Computed values

Compound & Symmetry & Case & Theory & Remark & Density of states within about 0.4 eV of the Fermi level [states/eV per atom] \\
\hline
cubic Pt$_3$Al & - & point defect Na$_{Al}$, 1-in-8 replacement & r²SCAN-L & - & 0.663 \\
Ti$_3$Cu & P4/mmm & point defect Va$_{Ti}^{0}$ (next to 12 Ti), periodic cell with 32 atoms & HSE12s & doubtful: the average over energy may be far from the value at the Fermi level itself, and can even change the other way & 0.849 \\
SrGaSi & P-6m2 & - & r²SCAN & - & 0.330 \\
Mg$_2$CoZn$_3$ & R$\bar{3}$m & point defect Mg$_{Zn}^{0}$, periodic cell with 24 atoms & PBEsol+SOC & - & 0.472 \\